First-principles data

We ran r²SCAN on the (112) surface of Y2WO6 in P212121 and found that its surface energy is 1.04 J/m2. We ran r²SCAN on Mn3Pt4Al in P4/mmm, no. 123 and found that its energy of formation is -0.85 eV/atom. We ran r2SCANh on Li2MoN2 in P63/mmc, no. 194 and found that its energy of formation is -0.79 eV/atom. When the (10-10) facet of Zr2InC MAX phase is calculated with GGA-PBEsol, the surface energy is 1.88 J/m2. When the (1 1 2) facet of beta-HgCrO4 is calculated with r²SCAN, the adsorption energy of H2O on a metal or metalloid ion is -0.55 eV, the adsorption energy of NH3 on a metal or metalloid ion is -1.12 eV and the adsorption energy of H2O on a metal or metalloid ion less that of NH3 is 0.57 eV. When the (1 1 1) facet of Pd6GaSb in P4/mmm, no. 123 is calculated with r²SCAN, the work function is 4.58 eV. When CsBaSiTe3 in C2/m is calculated with r²SCAN, the net moment is 0.00 μB/atom. We ran r²SCAN on the (1 0 1) facet of CsAg7Bi8F32 in I4/mmm, no. 139 and found that its surface energy is 0.32 J/m2. We ran r²SCAN on IrCuGa2 in Cmme, no. 67 and found that its volume is 13.6 Å³/atom. We ran RPBE on the (001) surface of Zr3Ni5Pd4 in C2/m and found that its adsorption energy of H by RPBE is -0.65 eV, its adsorption energy of CO by RPBE is -1.47 eV and its adsorption energy of H less that of CO by RPBE is 0.83 eV. When Al3SbTe2Se in Pca21, no. 29 is calculated with r2SCAN+rVV10, the density is 4.24 g/cm³ and the cohesive energy is 3.63 eV/atom. When OsGa2 in Fddd, no. 70 is calculated with HSE, the energy of formation is -0.29 eV/atom. We ran r²SCAN on the (1 0 1) facet of ZrCuSi in Pnma, no. 62 and found that its surface energy is 2.00 J/m2. When Cu as a dilute alloying solute in Fe4Co3Si in R-3m, no. 166 is calculated with r²SCAN, the heat of solution of Cu is 0.58 eV, the heat of solution of Cu at saturation is 0.58 eV, the change of volume by one atom of Cu is 1.7 Å³ and the excess of the heat at saturation over that from the element is 0.00 eV. When La3Mg3Ni2Zn in P-62m, no. 189 is calculated with r²SCAN, the volume is 23.1 Å³/atom. When K2VSbSe2S3 in Pm, no. 6 is calculated with r2SCAN+rVV10, the shear modulus is 7 GPa and the Young's modulus is 19 GPa.